Calculated properties

pristine Rh(111), surface Rh atom (bonded to 9 Rh, and to Ti of the adsorbate; level with the adsorbate-free surface's top heavy atom) beside intact adsorbed Ti(OMe)4, adsorption density 1.01 nm⁻²; r2SCAN on r2SCAN+rVV10 geometries; Rh Bader charge (ground state): -0.32 e; Bader charge on core-ionised Rh, counting the hole's positive charge: -0.39 e